Simulation summary

## monoclinic CoTi2Te4 (C2/m)
HSE results
remark: doubtful: it includes the strain energy of another functional's geometry
energy of formation: -0.5 eV per atom

## monoclinic C10H6B2F4N4 (C2/m), at a pressure of 2 GPa
rVV10 results
remark: without LO-TO splitting
top optical phonon: 3404 cm⁻¹